Calculated properties

r2SCAN shifted to the HSE06 gap predicts that DyTm2N3 (P-3m1) has a RI at 589 nm (polarization ⊥ c) of 3.02 and an index of refraction for c-polarized light (589 nm) of 3.01.
r2SCAN+rVV10 predicts that rhombohedral La$_{8}$Bi$_{3}$Te$_{4}$Se (R-3m, no. 166) has an ω$_{p}$ of 2.98 eV, a r.m.s. Fermi speed of 4.80 ×10⁵ m/s, a product of electrical resistivity ρ and carrier mean free path λ of 28.3 ×10⁻¹⁶ Ω m², a lowest plasma frequency ω$_{p}$ of 2.93 eV, a ħω_p (max) of 3.10 eV and an electrical resistivity times electron mean free path (ρ·λ) for transport along the best axis of 26.4 ×10⁻¹⁶ Ω m².
r2SCAN+U+rVV10 predicts that monoclinic MnScCl$_{5}$ (C2/c, no. 15) has a calculated direct band gap of 3.60 eV.
r2SCAN+rVV10 gives trigonal Ba$_{3}$N$_{2}$ (P-3m1, no. 164) an Im ε$_{inter}$ at ħω = 3 eV of 5.0 and an Im ε$_{inter}$ at ħω = 5 eV of 2.8.
r2SCAN+U predicts that tetragonal Lu$_{2}$CuO$_{4}$ (I4/mmm, no. 139) has a maximum integrated spin magnetization within an atomic sphere of 0.57 μB.
HSE06 gives trigonal NaBaTbBr$_{6}$ (P-31c, no. 163) (remark: 4f levels left out) a calculated direct band gap of 5.69 eV.
r2SCAN gives tetragonal NbMo$_{4}$Cr (P4/mmm, no. 123) a worst-axis ρ$_{0λ}$ of 12.5 ×10⁻¹⁶ Ω m² and a transport spin polarisation of -23 %.
r2SCAN gives CaAu2Si (Cmcm) an Au 5d PDOS per atom integrated over occupied states of 9.7, an occupied Au 5d band centre relative to E$_{F}$ of -5.12 eV, a Si 3p PDOS per atom integrated over occupied states of 3.4 and an occupied Si 3p band centre relative to E$_{F}$ of -3.67 eV.
r2SCAN gives tetragonal YTi$_{2}$Ga$_{4}$ (I4/mmm, no. 139) a real dielectric function ε$_{1}$(633 nm) of 4.2 and an ε$_{2}$ at 633 nm of 21.
r2SCAN gives hexagonal Mg$_{3}$Ni$_{2}$IrIn$_{3}$ (P-62m, no. 189) a CIE L* of 76, a CIE a* of 1, a color parameter b* of 0.00 and a chroma C* of 1.
r2SCAN gives tetragonal SrCuZnGa$_{2}$ (I-4m2, no. 119) an Im ε$_{inter}$ at ħω = 3 eV of 12 and an Im ε$_{inter}$ at ħω = 5 eV of 5.9.
r2SCAN predicts that triclinic YPdF$_{5}$ (P-1, no. 2) has a principal component of the electric field gradient at the yttrium site of 3.30 ×10²¹ V/m² and a η$_{Q}$(Y) of 0.91.